revTPSS predicts that Pt₃Pd₃Sb₂ (platinum palladium antimonide) (space group I-4m2) (remark: doubtful: it includes the strain energy of another functional's geometry) has a formation energy of -0.38 eV/atom. GGA-PBEsol predicts that Al₄Hf₃C₆ (aluminum hafnium carbide) (space group R-3m) ((0001) in-plane biaxial strain of -0.75%) has an a of 3.276 Å, a c-axis length of 48.81 Å, a ρ_calc of 7.854 g/cm3, a mean nearest-neighbour distance of 2.099 Å, a shortest Al–X distance (X in the first shell) of 1.921 Å and a longest center-to-vertex distance in the Al coordination polyhedron of 2.193 Å. GGA-PBEsol predicts that HfMo₃N₄ (hafnium molybdenum nitride) (space group P-3m1) (-4.5% (0001) biaxial strain, out-of-plane dimension fixed) has a theoretical band-gap energy of 0.00 eV. GGA-PBE gives YSc₃O₆ (yttrium scandium oxide) (space group R3) ((11-20) in-plane biaxial strain of +4.5%) a mean atomic volume of 13.1 Å^3/atom.